First-principles data

| Crystal | Space group | System | Method | Result |
|---|---|---|---|---|
| tetragonal ordered Hf0.4Ti0.6N | I4/mmm | - | DFT-PBE | formation energy -1.7 eV per atom |
| trigonal Co2OTe | P3m1 | +3.6% uniaxial strain parallel to [11-20] | DFT-PBEsol | lattice constant a 3.392 Å; lattice constant c 5.752 Å; density 7.369 g/cm³; mean distance to the nearest neighbour 2.007 Å; shortest distance from O to its first shell of neighbours 1.821 Å; longest distance from O to its first shell of neighbours 1.995 Å |